Calculated properties

1. ZrB$_{2}$ (zirconium diboride) (P6/mmm, No. 191), AlB$_{2}$-type crystal, [0001] tensile test, cell otherwise free to relax: DFT (r2SCAN) small-strain Young's modulus 395 GPa